Simulation summary

At the r2SCANh level, LaHfTaO6 (P312) shows a formation energy of -3.59 eV/atom.
According to r2SCAN meta-GGA, Li4Mg2GaAl (P-4m2) has a formation energy of -0.18 eV/atom.
At the vdW-DF3-opt2 level, LuS2 (P2_1/c) shows a formation energy of -1.76 eV/atom.
According to r2SCAN meta-GGA, NaCaI3 (R-3) has a formation energy of -1.70 eV/atom.
According to r2SCAN+rVV10, Ca2In2N (R-3m) has a formation energy of -0.70 eV/atom.
According to r2SCAN+rVV10, Hg3SeS2 (P4_2/mnm) has a formation energy of -0.17 eV/atom.
At the r2SCAN+rVV10 level, Au2SbAsTe2 (P21) shows a formation energy of -0.04 eV/atom.
According to r2SCAN meta-GGA, TaGeAs (Pnma) has a formation energy of -0.34 eV/atom.
According to r2SCAN meta-GGA, LuTaP2 (P6_3/mmc) has a formation energy of -1.20 eV/atom.
According to r2SCAN meta-GGA, Ir7Al (Fm-3m) has a formation energy of -0.25 eV/atom.
At the r2SCAN meta-GGA level, Li8Hg2Sn (R-3m) shows a formation energy of -0.35 eV/atom.
At the r2SCAN meta-GGA level, Al4GeAs2Se (P-42m) shows a formation energy of -0.52 eV/atom.